First-principles data

When Nb2V2W3 [C2/m] is calculated with r2SCAN, the elastic stiffness constant C44 is 43.7 GPa, the elastic stiffness constant C55 is 65.8 GPa, the elastic stiffness constant C66 is 55.6 GPa, the elastic stiffness constant C15 is -19.9 GPa, the elastic stiffness constant C25 is -1.3 GPa and the elastic stiffness constant C35 is 28.4 GPa.
We ran r2SCAN on Sr2RhN2 [I4/mmm] and found that its reflectivity at 450 nm is 47 %, its reflectivity at 550 nm is 34 %, its reflectivity at 633 nm is 31 % and its reflectivity at 650 nm is 30 %.
When NpBr3Cl [Pmma] is calculated with r²SCAN+rVV10, the E_f is -1.73 eV atom⁻¹.
We ran r2SCAN on CaLaRhPd [Amm2] and found that its bulk modulus is 67 GPa.
We ran r²SCAN+U on Fe2IrO6 [P42/mnm] and found that its net magnetization is 0.00 Bohr magnetons per atom.
When orthorhombic Ca2Si [Pnma] is calculated with r2SCAN, the CBM effective mass is 0.30 m₀.
When AcIrSbO [P4/nmm] is calculated with r2SCAN, the L* value is 67, the CIELAB a* is -3, the color parameter b* is 12 and the chroma (C*_ab) is 13.
We ran r²SCAN+rVV10 on CeSe4Cl6 [P-1] and found that its Se–Se nearest-neighbor distance is 2.31 Å and its NN Ce–Cl separation is 2.56 Å.
We ran r²SCAN+U on K5PuO6 [C2/m] and found that its NN Pu–O separation is 2.01 Å and its NN K–O separation is 2.63 Å.
When CoIr3 [P-6m2] is calculated with r2SCAN, the logarithmic volume derivative of the magnetic moment is 1.02 and the bulk modulus under hydrostatic loading is 326 GPa.
We ran r2SCAN on Pd9AgSb2 [P4/mmm] and found that its Sb 5p PDOS per atom integrated over occupied states is 3.0 and its barycentre of the filled part of the Sb 5p band referenced to the Fermi energy is -4.83 eV.
We ran r2SCAN on FrLiLa2O4 [Cmcm] and found that its NN Li–O separation is 1.99 Å, its NN La–O separation is 2.36 Å and its NN Fr–O separation is 3.28 Å.
We ran r²SCAN+rVV10 on YbYSe3 [Cmcm] and found that its NN Yb–Se separation is 2.74 Å and its NN Y–Se separation is 2.83 Å.
We ran r2SCAN on CaP5 [P21/m] and found that its Ca 3d PDOS at E_F (states/eV/Ca atom) is 0.12 and its P 3p PDOS at E_F (states/eV/P atom) is 0.28.
When CsRb(NO3)2 [C2/c] is calculated with r2SCAN, the E_f is -1.05 eV atom⁻¹.
We ran r²SCAN+rVV10 on C19H15NO3S [P-1] and found that its valence-band separation E_v1 − E_v2 is 0.07 eV.